Simulation summary

At the r²SCAN+rVV10 level, HgP$_2$ (space group P6$_3$/mmc, #194) shows a V/N of 22.5 Å^3/atom.
According to r2SCAN, NaIrIn$_3$ (space group Cmmm, #65) has an average Bader charge of Na of 0.81 e, an average Bader charge of Ir of -1.29 e and an average Bader charge of In of 0.16 e.